Computed values

PBEsol predicts that rock-salt MgO with 4 Cd for Mg in 16 formula units (one quasi-random cell, stress-free, space group P1, pseudocubic axes a ≤ b ≤ c) (remark: not checked against measurements; includes local shifts around the defects) has an average polar displacement of Mg along a of 0.000 Å, a mean polar displacement Δ_Mg along b of 0.001 Å, an average polar displacement of Mg along c of 0.000 Å and a polarization P from ionic displacements and formal charges of 0.0 μC/cm².